PET-MAD-S 1.6 (machine-learned potential) predicts that As$_{4}$Ba$_{4}$CdSn (space group No. 8) has a VRH shear modulus G of 18.46 GPa, an isotropic Young's modulus in the Voigt–Reuss–Hill (VRH) scheme of 46.95 GPa, a maximum phonon frequency at Γ (simulation cell) of 189.9 cm^-1, a Hill-averaged Poisson ratio of 0.272, a v$_{L}$ (polycrystal) of 3.312 km/s and a polycrystalline transverse sound velocity of 1.854 km/s.

PET-OMat-S (machine-learned potential) predicts that AlGaN$_{4}$ScY (space group No. 6) has a VRH shear modulus G of 44.52 GPa, an isotropic Young's modulus in the Voigt–Reuss–Hill (VRH) scheme of 120.7 GPa, a maximum phonon frequency at Γ (simulation cell) of 729.0 cm^-1, a Hill-averaged Poisson ratio of 0.356, a v$_{L}$ (polycrystal) of 6.734 km/s and a polycrystalline transverse sound velocity of 3.185 km/s.

PBE+D3(BJ) predicts that SSe$_{3}$TaW (space group No. 156) has a VRH shear modulus G of 35.80 GPa, an isotropic Young's modulus in the Voigt–Reuss–Hill (VRH) scheme of 88.84 GPa, an elastic constant C$_{11}$ of 185.1 GPa, an elastic constant C$_{12}$ of 51.48 GPa, an elastic constant C$_{13}$ of 10.75 GPa and an elastic constant C$_{33}$ of 70.19 GPa.

r2SCAN+rVV10 predicts that CuGaSe2 (space group P-4m2) has a VRH shear modulus G of 31.45 GPa, an isotropic Young's modulus in the Voigt–Reuss–Hill (VRH) scheme of 82.59 GPa, an elastic constant C$_{11}$ of 123.8 GPa, an elastic constant C$_{12}$ of 36.38 GPa, an elastic constant C$_{13}$ of 60.50 GPa and an elastic constant C$_{33}$ of 100.3 GPa.

MACE-MPA-0+D3(BJ) (machine-learned potential) gives AlInO$_{3}$ (space group No. 155) a VRH shear modulus G of 89.65 GPa, an isotropic Young's modulus in the Voigt–Reuss–Hill (VRH) scheme of 233.1 GPa, an elastic constant C$_{11}$ of 345.8 GPa, an elastic constant C$_{12}$ of 163.9 GPa, an elastic constant C$_{13}$ of 116.6 GPa and an elastic constant C$_{33}$ of 283.3 GPa.

Stillinger-Weber (force field) predicts that ordered CdSe$_{0.25}$S$_{0.5}$Te$_{0.25}$ (space group No. 25) has a VRH shear modulus G of 31.19 GPa, an isotropic Young's modulus in the Voigt–Reuss–Hill (VRH) scheme of 78.37 GPa, a maximum phonon frequency at Γ (simulation cell) of 364.8 cm^-1, a formation energy referenced to the Pmm2 phases of Cd$_{4}$Se$_{3}$Te and Cd$_{4}$S$_{3}$Te of 3.247 meV/atom, a Hill-averaged Poisson ratio of 0.257 and a v$_{L}$ (polycrystal) of 4.196 km/s.

PET-OMAD-S (machine-learned potential) predicts that CNb$_{2}$Si (space group No. 123) has a VRH shear modulus G of 89.98 GPa, an isotropic Young's modulus in the Voigt–Reuss–Hill (VRH) scheme of 235.8 GPa, an elastic constant C$_{11}$ of 330.4 GPa, an elastic constant C$_{12}$ of 198.2 GPa, an elastic constant C$_{13}$ of 94.65 GPa and an elastic constant C$_{33}$ of 424.6 GPa.

PET-OMAD-S (machine-learned potential) predicts that ordered Si$_{0.5}$Ge$_{0.5}$ (space group No. 225) has a VRH shear modulus G of 39.01 GPa, an isotropic Young's modulus in the Voigt–Reuss–Hill (VRH) scheme of 102.1 GPa, an elastic constant C$_{11}$ of 201.9 GPa, an elastic constant C$_{12}$ of 32.10 GPa, an elastic constant C$_{44}$ of 21.77 GPa and a Hill-averaged Poisson ratio of 0.308.